tetragonal ReLa2O5 (I4/m), gap: HSE06, wavelength: 2000, pitch: 900, height: 1000
functional: Meep, on r2SCAN+rVV10 with the gap of HSE06
zone efficiency of a planar lens at 2000 nm: 44.4 %

monoclinic Nb4Cu2O11 (Cc), gap: HSE06, wavelength: 2000, pitch: 900, height: 1000
functional: Meep, on r2SCAN with the gap of HSE06
zone efficiency of a planar lens at 2000 nm: 55.9 %

tetragonal V2TiRb2O8 (P4bm), gap: own, wavelength: 2000, pitch: 900, height: 1000
functional: Meep, on r2SCAN
zone efficiency of a planar lens at 2000 nm: 23 %

monoclinic Nb4Ag2O11 (Cc), gap: HSE06, wavelength: 2000, pitch: 900, height: 1000
functional: Meep, on r2SCAN with the gap of HSE06
zone efficiency of a planar lens at 2000 nm: 47.7 %